rutile SnO$_2$ [P4$_2$/mnm, no. 136], $\mathrm{Ni_{Sn}}$, charge -2, spin 1, about D2h symmetry, nucleus: Sn with 6 O at 2.01 to 2.09 Å, 3.68 Å from the atom with the most spin, mean of 4 alike / HSE06 (remark: the isotropic part lacks core polarization) / a$_{iso}$(¹¹⁹Sn): -37.8 MHz / anisotropic ¹¹⁹Sn hyperfine coupling constant b (A∥ = a + 2b): -1.50 MHz